DFT results

r2SCAN run on InBS2 in R-3m finished: cell volume per atom = 21 Å3/atom
r2SCAN+rVV10 run on AmIBr in Pnma finished: cell volume per atom = 31 Å3/atom
r2SCAN run on Gd3Ir in Pnma finished: cell volume per atom = 28 Å3/atom
r2SCAN run on Ba3SrYb2Re2O12 in Cm finished: cell volume per atom = 14 Å3/atom
r2SCAN+rVV10 run on AuCePbTe3 in P2_1/m finished: cell volume per atom = 31 Å3/atom
r2SCAN run on Rh5La2As2 in P4/mmm finished: cell volume per atom = 18 Å3/atom
r2SCAN run on HfZr3Sb2As2 in P3m1 finished: cell volume per atom = 22 Å3/atom
r2SCAN run on InRhNb in P6_3/mmc finished: cell volume per atom = 17 Å3/atom
r2SCAN run on Ga2Fe3W2 in R3m finished: cell volume per atom = 13 Å3/atom
r2SCAN run on Fe5Ta in Cmmm finished: cell volume per atom = 13 Å3/atom
r2SCAN run on Bi6OsO12 in R-3 finished: cell volume per atom = 15 Å3/atom
r2SCAN run on AuPd4Ba7 in Cm finished: cell volume per atom = 38 Å3/atom
r2SCAN+rVV10 run on CsTeSe3 in P21/c finished: cell volume per atom = 34 Å3/atom
r2SCAN run on ZnMg2Sr2 in C2/c finished: cell volume per atom = 32 Å3/atom
r2SCAN run on AlGa2Pd8 in Immm finished: cell volume per atom = 15 Å3/atom
r2SCAN run on Y3La5S8 in R-3m finished: cell volume per atom = 24 Å3/atom
r2SCAN run on Nb6GaSb in Pm-3 finished: cell volume per atom = 18 Å3/atom
r2SCAN+U run on TaNiLi4O6 in C2 finished: cell volume per atom = 9 Å3/atom
r2SCAN+rVV10 run on AmSe in Fm-3m finished: cell volume per atom = 27 Å3/atom
r2SCAN run on ordered LaGe0.25Si0.75 in Pmm2 finished: cell volume per atom = 26 Å3/atom
r2SCAN+rVV10 run on AcEuS2 in P4/mmm finished: cell volume per atom = 27 Å3/atom
r2SCAN+rVV10 run on C14H20Co3N22O10 in P-1 finished: cell volume per atom = 11 Å3/atom
r2SCAN run on Pd5PtIn6 in Cmmm finished: cell volume per atom = 17 Å3/atom
r2SCAN run on RhMg2Ca8 in C2/m finished: cell volume per atom = 34 Å3/atom